## bixbyite In2O3(111) fluorinated with 3.4 bridging F per nm², recoil ejection of O from the surface, one run with a 7.463 eV kick on the O atom 0.63 Å under the highest atom, 3-fold O-In bonded to the surface, 50° from the outward normal at a random open azimuth, 1.78 nm² surface cell at 0 K
r²SCAN molecular dynamics results
restoring force on the oxygen atom at t = 9.05 fs: -0.81 eV/Å
restoring force on the oxygen atom at t = 17.58 fs: 2.09 eV/Å
restoring force on the oxygen atom at t = 26.25 fs: 1.96 eV/Å
restoring force on the oxygen atom at t = 38.73 fs: 1.66 eV/Å
restoring force on the oxygen atom at t = 54.97 fs: 0.79 eV/Å
restoring force on the oxygen atom at t = 84.12 fs: 0.21 eV/Å

## bare monoclinic ZrO2(001) in a rearranged form, recoil ejection of O from the surface, 10.22 eV primary knock-on atom O in the topmost position, 2 O–Zr bonds to the slab, directed along the normal toward vacuum, 1.07 nm² cell, 0 K, one simulation
r²SCAN molecular dynamics results
restoring force on the oxygen atom at t = 67.15 fs: 0.30 eV/Å
restoring force on the oxygen atom at t = 84.96 fs: 0.10 eV/Å

## bare rutile TiO2(110), recoil ejection of O from the surface, PKA: O with 3 O–Ti bonds to the surface, depth from topmost atom: 1.11 Å, E_PKA = 11.02 eV, direction: outward normal, cell: 1.15 nm², temperature: 0 K, one trajectory
r²SCAN molecular dynamics results
restoring force on the oxygen atom at t = 4.73 fs: 3.06 eV/Å
restoring force on the oxygen atom at t = 9.81 fs: 5.55 eV/Å
restoring force on the oxygen atom at t = 14.77 fs: 5.80 eV/Å
restoring force on the oxygen atom at t = 22.36 fs: 2.75 eV/Å
restoring force on the oxygen atom at t = 31.95 fs: 1.83 eV/Å
restoring force on the oxygen atom at t = 43.61 fs: 0.96 eV/Å

## initially bare cubic TaN(100), then modified (N replaced by O: 5.2 per nm²), recoil ejection of O from the surface, 9.127 eV primary knock-on atom O in the topmost position, 2 O–Ta bonds to the slab, directed along the normal toward vacuum, 0.77 nm² cell, 0 K, one simulation
r²SCAN molecular dynamics results
restoring force on the oxygen atom at t = 5.32 fs: 5.73 eV/Å
restoring force on the oxygen atom at t = 11.77 fs: 5.27 eV/Å
restoring force on the oxygen atom at t = 20.36 fs: 2.23 eV/Å
restoring force on the oxygen atom at t = 29.19 fs: 1.43 eV/Å
restoring force on the oxygen atom at t = 43.96 fs: 0.62 eV/Å
restoring force on the oxygen atom at t = 58.46 fs: 0.33 eV/Å

## pristine IrO2(110), recoil ejection of O from the surface, 5.914 eV primary knock-on atom O in the topmost position, 2 O–Ir bonds to the slab, directed along the normal toward vacuum, 1.20 nm² cell, 0 K, one simulation
r²SCAN molecular dynamics results
restoring force on the oxygen atom at t = 6.71 fs: 4.69 eV/Å
restoring force on the oxygen atom at t = 15.31 fs: 3.00 eV/Å
restoring force on the oxygen atom at t = 27.45 fs: 1.67 eV/Å
restoring force on the oxygen atom at t = 41.66 fs: 0.78 eV/Å
restoring force on the oxygen atom at t = 65.66 fs: 0.28 eV/Å

## chlorinated monoclinic-phase HfO2(-111), 2.3 nm⁻² terminal Cl plus 6.9 nm⁻² bridging Cl, recoil ejection of O from the surface, one run with a 11.75 eV kick on the O atom 2.20 Å under the highest atom, 3-fold O-Hf bonded to the surface, 25° from the outward normal at a random open azimuth, 1.31 nm² surface cell at 0 K
r²SCAN molecular dynamics results
restoring force on the oxygen atom at t = 70.94 fs: 0.05 eV/Å
restoring force on the oxygen atom at t = 87.39 fs: 0.02 eV/Å
restoring force on the oxygen atom at t = 104.11 fs: 0.04 eV/Å